Calculated properties

| Crystal | Space group | System | Theory | Average DOS within approximately ±0.2 eV of the Fermi level [states/eV per atom] | Strain energy per atom [meV atom⁻¹] | Average of the two in-plane principal stresses (tension taken as positive) [GPa] |
|---|---|---|---|---|---|---|
| Pt5InP | #123 | -0.75% biaxial strain in the (001) plane | PBEsol | 0.196 | 2.268 | -2.986 |